cyclo[C(C(CH2)2)CH(O)CHC(CH)CHCH]* → cyclo[C(C(CH2)2)CH(O)CHC(C)CHCH]* + H* on Ru(0001) by harmonic transition-state theory on RPBE//rev-vdW-DF2 => log10 kf(200 °C) in s⁻¹ 10.2, log10 kf(300 °C) in s⁻¹ 10.7, log10 kf(400 °C) in s⁻¹ 11.1, log10 of the reverse reaction rate per site in s⁻¹ at unit coverages and 300 °C 8.0
step in which adsorbed MoF5 and adsorbed Zn react to give adsorbed MoF4 and adsorbed ZnF on Mo(110) by harmonic transition-state theory on optB88-vdW//rev-vdW-DF2 (remark: the same calculation in rev-vdW-DF2 missed its lab check on barriers; only an estimate, as no saddle converged) => lg(kf/s⁻¹) at 200 °C, site-normalised, unit coverages 9.2, lg(kf/s⁻¹) at 300 °C, site-normalised, unit coverages 9.7, lg(kf/s⁻¹) at 400 °C, site-normalised, unit coverages 10.2, log10 of the reverse reaction rate per site in s⁻¹ at unit coverages and 300 °C 6.4
reaction Rh(Cp)* → Rh* + (Cp)* on Rh(111) by harmonic transition-state theory on rev-vdW-DF2 (remark: this method missed its lab check on barriers; DFT didn't follow the whole path) => log10 kf(200 °C) in s⁻¹ 4.7, log10 kf(300 °C) in s⁻¹ 5.9, log10 kf(400 °C) in s⁻¹ 6.7, log10 of the reverse reaction rate per site in s⁻¹ at unit coverages and 300 °C 7.3